[DD-r²SCAN] wurtzite gallium(III) nitride (P6_3mc), O atom occupying a N lattice site next to interstitial H, lowest-energy structure taken separately for each charge (remark: not checked against measurements): lowest principal elastic dipole moment at charge 0 (positive sign: defect expands the lattice) = 2.5 eV, second-largest principal component of the elastic dipole tensor for charge state 0 (positive if the defect expands the lattice) = 5.0 eV, maximum eigenvalue of the elastic dipole tensor Pij for q = 0 (positive = expansive) = 6.6 eV
[rev-vdW-DF2] pseudomorphic Fe on Ag(100) (remark: the same calculation in r2SCAN+rVV10 missed its lab check on wetting): ΔEf (ML 1) per atom vs. unstrained bulk metal, negative for wetting = 1.50 eV, layer-resolved formation energy per atom, ML 2, relative to unstrained bulk metal = -0.14 eV, layer-resolved formation energy per atom, ML 3, relative to unstrained bulk metal = 0.07 eV, energy per unit area to cover the bare substrate with one monolayer taken from the bulk metal = 2.85 J/m2, binding energy per atom of the first monolayer relative to free atoms (positive = bound) = 3.53 eV, energy of the substrate-capped first monolayer relative to the uncapped overlayer, per film atom = -0.54 eV
[HSE06-D3(BJ)//r²SCAN+rVV10] OH-terminated amorphous SiO2 (4.1 OH nm⁻²), reaction O-H* + Ta(NMe2)5 → O-Ta(NMe2)4* + HNMe2 (Ta(NMe2)5 = pentakis(dimethylamido)tantalum) at a full inhibitor layer of acetic acid (bound by AcOH + OH* → C2H3O2* + H2O; 3.4 per nm²), less one molecule per cell,, supercell area of 1.45 nm² (remark: not checked against measurements; one patch of a glass that a learned potential made; the slab has a lower form): adsorbed-product state energy with respect to the isolated reactants = -0.43 eV, overall reaction energy, separated reactants to separated products = -1.28 eV
[rev-vdW-DF2//r²SCAN+rVV10] bare Ru(0001) surface, inhibitor layer of benzenethiol (bound by PhSH → C6H5* + S* + ½ H2), supercell area of 1.57 nm² (remark: r2SCAN+rVV10 missed its lab check on layers' densities and losses; the first product reacted further; this form may be reached only by further steps): θ_sat, until sites run out or further molecules gain over 2.0 eV less than the first = 1.9 molecules per nm²
[HSE06 on r²SCAN geometries] amorphous In-Zn mixed oxide with a molar In-to-Zn ratio of 2:1, O atom (bonded to 2 In and 2 Zn at 1.97 to 2.27 Å), pristine structure from quench run 1 (remark: such values missed their lab check; a learned potential made the glass): electric quadrupole coupling constant C_Q of the O-17 nucleus = 2.22 MHz
[r²SCAN + T-matrix and Boltzmann transport] cubic magnesia (MgO) (Fm-3m), interstitial Al, charge +3, defect conc. 1E20 cm-3, w/o free-carrier scattering (remark: this method missed its lab check on dopants that give free carriers; the defect's scattering is probably a little low): lattice thermal conductivity κL at 200 K = 42.8 W/m-K, lattice thermal conductivity κL at 400 K = 25.4 W/m-K, lattice thermal conductivity κL at 600 K = 18.0 W/m-K
[RPBE//rev-vdW-DF2] CH2C(O)CHCHCHC* + O* → CH2C(O)CCHCHC* + OH* step on the (211) surface of Rh: activation energy relative to the separately adsorbed reactants = 1.38 eV
[transition-state theory on ωB97M-V//r²SCAN+rVV10] OH-terminated amorphous Al2O3 (7.2 OH nm⁻²), reaction C2H3O2* + H2 → AcOH + H* at a full inhibitor layer of acetic acid (bound by AcOH + OH* → C2H3O2* + H2O; 5.4 per nm²), 1.11 nm² slab cell, gas phase at 10 Pa (remark: r2SCAN+rVV10 missed its lab check on layers' densities and losses; one patch of a glass that a learned potential made; the reference surface relaxed to a lower form; the slab has a lower form): Arrhenius activation energy Ea with the adsorbed state as initial state, T = 250 °C = 1.53 eV, log10 of the rate constant from the adsorbed state in s⁻¹ at 250 °C = -4.5, log10 of the back-reaction rate constant in s⁻¹ at 250 °C = 12.3, Ea for desorption of the gaseous product (Arrhenius, 250 °C) = 0.53 eV, lg(k_des/s⁻¹) for gaseous product desorption, T = 250 °C = 13.0, log10 of the reactive sticking probability at 250 °C = -17.4
[hybrid DFT (HSE06)] c-silicon, substitutional Au impurity next to a substitutional Te impurity, μ_tot(q = 0) = 1 μB, μ_tot(q = -1) = 0 μB (remark: such energies were too low in their lab check): vertical luminescence energy for conduction-band electron capture, initial defect charge 0 = 0.08 eV, vertical absorption energy for exciting an electron from the defect at charge -1 to the conduction band = 0.37 eV, vertical emission energy for recombination of a valence band hole with the defect in charge state -1 = 0.77 eV, Franck-Condon photoionization energy for hole release from charge 0 = 1.06 eV
[DFT (r2SCAN)] amorphous In-Ga-Zn-O (In:Ga:Zn = 2:3:1), Ga atom (bonded to 4 O and 1 H; to 5 O without the defect; 1.92 Å from the defect) at interstitial H (charge -1; as H on metal; nearest metals Ga at 1.5 Å, Ga at 1.9 Å, Ga at 3.1 Å, Ga at 3.6 Å and In at 3.8 Å) (remark: not checked against measurements; a learned potential made the glass; usually not the lowest form at this charge; includes a lasting rearrangement of the glass; without the cell's charged background, about 0.2 eV higher per unit of positive charge; with the core hole its sign may differ): Ga 1s binding energy shift in the initial-state approximation, relative to the Ga mean in the pristine film = 0.05 eV, initial-state gallium 1s core-electron binding energy minus that of the same atom without the defect = 0.01 eV
[DFT (r2SCAN)] InGaZnO4 in the amorphous state, Zn atom (bonded to 5 O at 1.93 to 2.22 Å), pristine structure from quench run 8 (remark: such values missed their lab check; a learned potential made the glass): ⁶⁷Zn quadrupolar coupling constant C_Q = -24.5 MHz, quadrupolar asymmetry parameter ηQ = 0.50
[DFT (LDA)] wurtzite GaN with Sc on 25% of the cation sites, with the dopants filling adjacent basal planes in turn, stress-free, Ga36Sc12N48 cell (remark: not checked against measurements): electromechanical coupling coefficient k_t² = 2.1 %
[r²SCAN on r²SCAN+rVV10 geometries] hydroxylated wurtzite ZnO(0001) (5.6 bridging OH/nm²), surface O atom (bonded to H and 2 Zn; donating an H bond to O; 0.1 Å above the adsorbate-free surface's top heavy atom) beside the adsorbed product of the step O-H* + Hf(NMe2)4 → O-Hf(NMe2)3* + HNMe2, at a coverage of 0.92/nm² (remark: the slab has an unscreened polarization field; the product may have lower forms): initial-state Bader charge of O (no core hole) = -1.29 e, net Bader charge of the core-ionized oxygen atom, core-hole charge included = -0.82 e
[rev-vdW-DF2] HCN on Si-terminated tetragonal MoSi2(112) (remark: this method missed its lab check; the surface itself rearranges): adsorbate binding energy (negative = attractive) = -1.66 eV, reaction energy to form it from the gases CH4, NH3 and H2 = 1.55 eV
[TASK on r²SCAN geometries] SiGe (F-43m) at a substitutional Tl doping level of 7.3×10²⁰ cm⁻³ (Si-site dopant fraction x = 3.12%), non-SOC calculation, ordered alloy host at its undoped r2SCAN lattice constants, periodic neutral impurity array (remark: not checked against measurements): undoped-host L-valley offset EL − Ec = 0.541 eV, change in L-valley energy upon doping, measured from the conduction band edge = 0.004 eV
[RPBE ΔSCF on r²SCAN+rVV10 geometries] pristine RuAl (110) facet, N atom (bonded to H and 2 Si) of intact adsorbed SiMe3(NHSiMe3), at a coverage of 1.00/nm² (remark: its lab check passed, but had no case like this; at best metastable, as a reacted form is lower): N 1s BE (vs. EF, one-point calibration to experiment) = 397.76 eV
[DFT (r2SCAN)] amorphous In-Zn oxide (In:Zn = 1:2), O atom (bonded to 2 In and 2 Zn; 2.86 Å from the defect) at an O vacancy (charge +2; the missing O was bonded to 3 In and 1 Zn; nearest metals In at 2.3 Å, Zn at 2.5 Å, In at 2.7 Å, In at 3.2 Å and In at 3.3 Å) (remark: such values missed their lab check; a learned potential made the glass): electric quadrupole coupling constant C_Q of the O-17 nucleus = 3.17 MHz, quadrupolar asymmetry parameter ηQ = 0.37
[HSE06 on r²SCAN geometries] amorphous In-Ga-Zn-O (In:Ga:Zn = 2:1:3), O atom (bonded to 2 In, 1 Ga and 2 Zn; to 1 In, 1 Ga and 2 Zn without the defect; 3.50 Å from the defect) at an O vacancy holding one H (charge -1; as H on metal; the missing O was bonded to 1 In, 1 Ga and 2 Zn; nearest metals In at 1.9 Å, Ga at 1.9 Å, Zn at 2.4 Å, Zn at 2.4 Å and Zn at 3.4 Å) (remark: such values missed their lab check; a learned potential made the glass; it may ionize in a larger cell; metals trap two of the electrons, and in HSE06 such forms are almost never as stable as charge +1): electric quadrupole coupling constant C_Q of the O-17 nucleus = -3.52 MHz
[rev-vdW-DF2] Al(CH3)Cl2(ads) → AlCl2(ads) + CH3(ads) on mixed-terminated (Al/Ni) NiAl(110) (remark: this method puts whole depositions too far uphill): ΔrE for separately adsorbed species = 0.45 eV
[RPBE ΔSCF on r²SCAN+rVV10 geometries] pristine Mo(110), F atom (bonded to 3 Mo of the surface; one of 2 alike) of reacted F2 (split into 2 × F (on Mo)), at a coverage of 0.89/nm² (remark: its lab check passed, but had no case like this; other products may be lower): F 1s BE (vs. EF, one-point calibration to experiment) = 684.60 eV
[DFT (r2SCAN)] monoclinic zirconium dioxide (P2_1/c), In diffusing interstitially, path: the lowest for long-range travel within one plane, charge +1 (remark: a rival form or path lies close; not checked against measurements): migration energy Em at ΔV/V0 = -1.5% (hydrostatic) = 2.182 eV, migration energy Em at ΔV/V0 = +1.5% (hydrostatic) = 2.031 eV, diffusion barrier at -2% equibiaxial strain in the (001) plane = 1.925 eV, diffusion barrier at +2% equibiaxial strain in the (001) plane = 2.181 eV, migration energy at -1% strain under uniaxial stress along [100] = 2.054 eV, migration energy at +1% strain under uniaxial stress along [100] = 2.146 eV
[hybrid DFT (HSE06)] beta-Si3N4 (P63/m), interstitial Pt, in its lowest form at each charge (remark: not checked against measurements): relaxation volume at charge +1, Fermi level at the top of the valence band = 3.6 Å3, trace of the relaxation volume tensor for q = +1, EF at the CBM = 5.8 Å3
[DFT (r2SCAN)] monoclinic Al7BN8 (Cm), W atom occupying an Al lattice site, ordered compound, not a random alloy, Wyckoff site 4b, 4 × N at d_avg = 1.90 Å: dNN(W–N) at q = -1 = 2.05 angstrom, displacement of W from the lattice site in charge state -1 = 0.31 angstrom
[DFT (LDA)] ZrO2 (polar orthorhombic Pca2₁) doped with Al on 6.25% of the cation sublattice and charge-balanced by vacancies on 1.56% of O sites, (001) film, +1% biaxial strain, Zr30Al2O63 SQS cell, single domain, axis 1 = long axis, axis 3 ∥ P (fluorite reference) (remark: not checked against measurements): d33,f (clamped film, out-of-plane) = -6.48 pm/V